DFT results

We ran MACE-MPA-0 (machine-learned potential) on monoclinic Al8 Au1 Ca1 Cu3 (space group C2/m) and found that its elastic Debye temperature is 407.0 K.

We ran DFT (r2SCAN) on tetragonal Ag5 Cu3 (100) (space group I4mm) (9.9 Å thick film) and found that its computed band gap is 0.00 eV.

We ran hybrid DFT (HSE06) on the (10-10) surface of Sc2SnN (space group P63/mmc) (14.1 Å film) and found that its work function is 3.30 eV.

When a substitutional sulfur impurity at the tellurium site (STe) (site 1 of 3) in monoclinic Sc4 Si1 Te3 (space group P2/c) (1 of 12 replaced) is calculated with TM, the density of states within about 0.4 eV of the Fermi level is 0.453 states/eV per atom.

When orthorhombic Cr2 Ga1 S8 Ti2 (space group Imm2) is calculated with PBEsol+DMFT, the largest lasting moment of a d shell in the paramagnet is 3.002 μB and the largest instantaneous moment of a d shell is 3.250 μB.

We ran DFT (LDA) on the (100) surface of AuAg2In (space group I4/mmm) (8.2 Å film) (remark: doubtful) and found that its density of states within about 0.2 eV of the Fermi level is 0.395 states/eV per atom.

We ran DFT (LDA) on trigonal Ir1 Ru2 (10-10) (space group P-3m1) (9.4 Å thick film) and found that its work function is 5.09 eV.

When a substitutional gold impurity at the germanium site (AuGe) in ZnGeO3 ilmenite (1 of 8 replaced) is calculated with DFT (r2SCAN), the substitution energy is 6.64 eV.

We ran r2SCAN+SOC on a neutral barium vacancy (VBa) in tetragonal Ba1 In2 Pt1 Rh1 (space group P4/nmm) (30-atom supercell, elemental reference states) (remark: doubtful: it includes the strain energy of another functional's geometry) and found that its formation energy is 3.73 eV.

When Y6Bi5Te (space group C2/m) is calculated with SevenNet-0 (machine-learned potential), the shear modulus (Hill average) is 17.79 GPa, the Young's modulus (Hill average) is 48.19 GPa, the Poisson's ratio (Hill average) is 0.354, the longitudinal speed of sound in a polycrystal is 3.245 km/s, the transverse speed of sound in a polycrystal is 1.541 km/s and the elastic Debye temperature is 163.4 K.

We ran DFT (PBEsol) on a substitutional gallium impurity at the cadmium site (GaCd) in orthorhombic Cd1 Mg3 O4 (space group Cmmm) (1 of 4 replaced) and found that its substitution energy is 0.08 eV.

We ran DFT (r2SCAN) on rhombohedral As1 B5 P2 Sb2 (11-20) (space group R3m) (3.4 Å thick film) and found that its computed smallest direct gap is 1.620 eV.

We ran DFT (PBEsol) on Cr substituting for Nb in NbRh (space group P4/mmm) (1 in 16) and found that its density of states within about 0.4 eV of the Fermi level is 0.810 states/eV per atom.

We ran hybrid DFT (HSE06) on rhombohedral Al2 C5 Si2 Zr2 (space group R-3m) and found that its density of states within about 0.4 eV of the Fermi level is 0.106 states/eV per atom.

When orthorhombic Ba2 S6 Sn1 Te1 (space group Pmn2_1) is calculated with DFT (PBEsol), the formation energy is -1.02 eV/atom.

When a substitutional silicon impurity at the phosphorus site (SiP) (next to 1 Al and 3 Ga) in rhombohedral Al3 Ga2 N3 P2 (space group R3m) (1 of 8 replaced) is calculated with DFT (PBEsol) (remark: doubtful), the substitution energy is 1.42 eV.

When a (010) film of As3 Fe2 Ti4 (approximately 11 Å in thickness, {10-10}-oriented in the parent hexagonal frame, zirconium in place of the outermost titanium) is calculated with optPBE-vdW, the work function is 3.84 eV.

We ran SevenNet-0 (machine-learned potential) on monoclinic Mo1 Ta3 W1 (110) (space group C2/m) (8.6 Å thick film) and found that its surface energy is 2.99 J/m2.

We ran DFT (r2SCAN) on trigonal Cl6 Mn1 Tl1 V1 (space group P312) (remark: doubtful: the run may have ended in a false, metastable or unconverged electronic or spin state) and found that its density of states within about 0.4 eV of the Fermi level is 0.399 states/eV per atom and its spin polarisation near the Fermi level is 100 %.

When Ag substituting for V in B-V2O5 (space group C2/c) (1 in 8) is calculated with hybrid DFT (HSE06) (remark: doubtful: it includes the strain energy of another functional's geometry), the substitution energy is 12.42 eV.

We ran DFT (r2SCAN) on neutral platinum on the aluminum site (PtAl) in hexagonal Al3 La1 Pt2 (space group P6/mmm) (36-atom supercell, elemental reference states) and found that its formation energy is -0.38 eV.

We ran DFT (PBEsol) on a substitutional tin impurity at the aluminum site (SnAl) in rhombohedral Al1 C1 Ti3 (space group R-3m) (1 of 7 replaced) and found that its substitution energy is -0.26 eV.

When tetragonal Cu1 Ga2 Pd3 (space group P4/mmm) is calculated with DFT (PBEsol) (remark: without LO-TO splitting), the highest zone-center phonon is 205 cm-1.

We ran DFT (PBEsol) on cubic Ru4 Ta3 Ti1 (space group Im-3m) (remark: doubtful: the cell and its end members may not have kept one structure) and found that its energy of mixing from TiRu and TaRu in the Pm-3m structure is -8.398 meV/atom.

When orthorhombic Al1 In3 N5 Sc1 (100) (space group Imm2) (3.4 Å thick film) is calculated with DFT (PBEsol), the surface energy is 1.08 J/m2.

When trigonal O1 Sc2 (space group P-3m1) is calculated with DFT (PBEsol), the density of states within about 0.2 eV of the Fermi level is 0.886 states/eV per atom and the mean Fermi velocity is 2.459 10⁵ m/s.

When monoclinic N2 Sc4 Se3 (010) (space group C2/m) (5.5 Å thick film) is calculated with hybrid DFT (HSE06), the surface energy is 1.19 J/m2.

When a substitutional iodine impurity at the selenium site (ISe) in tetragonal Cs4 Cu1 K1 O2 Se1 (space group P4/mmm) (1 of 4 replaced) is calculated with hybrid DFT (HSE06) (remark: doubtful), the net spin moment of the cell is 1 μB.

When monoclinic Si (010) (space group P2_1/m) (hydrogen-terminated film, 9.6 Å thick) is calculated with N12-SX, the computed smallest direct gap is 2.487 eV. Measurements on bulk Si (phase not stated) find a smallest direct gap of 3.4 eV (4 K).

When a substitutional iridium impurity at the palladium site (IrPd) in trigonal In3 Pd2 (space group P-3m1) (1 of 12 replaced) is calculated with DFT (r2SCAN), the density of states within about 0.4 eV of the Fermi level is 0.303 states/eV per atom.

We ran rMS-RPBEl on tetragonal Au1 Fe2 Pt1 (110) (space group P4/mmm) (3.8 Å thick film) and found that its density of states within about 0.2 eV of the Fermi level is 0.769 states/eV per atom, its spin polarisation near the Fermi level is -54.85 % and its largest spin moment on one atom is 3.161 μB.

When a (110) film of SrCaMgP2 (about 8 Å thick (on the ordered crystal's own axes), with Cd for the outermost Ca) is calculated with DFT (r2SCAN), the ionization potential is 3.93 eV.